Computed values

ThPbTe in No. 139
functional: phonons alone in PBEsol, at 300 K
electron mean free path at 300 K: 20.4 nm

ZnSrPF in No. 129
functional: r²SCAN+rVV10
net magnetic moment μ: 0.00 μ_B/atom

AlBiF6 in No. 148
functional: r²SCAN+rVV10
ΔE_f: -3.22 eV atom⁻¹

CoScP in No. 62
functional: r2SCAN
maximum local magnetic moment: 0.99 μ_B
saturation magnetisation μ_0M_s: 0.25 T
magnitude of the spin polarization at the Fermi level: 13 %
energy gain of the FM state over the most stable alternative spin configuration: 29 meV per magnetic atom